DFT results

* YNiZn4 [P-6m2], Li at the Zn position (6-fold site), on 1 of 24 sublattice sites: DFT-r2SCAN substitutional energy 0.31 eV
* Mo2RhPt [P4/mmm], neutral Mo antisite on the Pt site, relative to the pure elements, supercell of 32 atoms: DFT-HSE06 (remark: doubtful: it includes the strain energy of another functional's geometry) E_form 1.75 eV